Simulation summary

Formula & System & Theory & Remark & Workfunction [eV] \\
\hline
AuGaSeTe & nanosheet & HSE06 & doubtful: this k-mesh is coarse for a metal & 4.70 \\
NbWTe4 & sheet, +1% uniaxial strain along a shortest lattice vector & PBEsol & - & 5.03 \\
VTe2 & sheet, +1% biaxial strain in its plane & LDA & - & 4.89 \\
WSe$_2$ (tungsten diselenide) & nanosheet & r2SCAN & - & 5.20 \\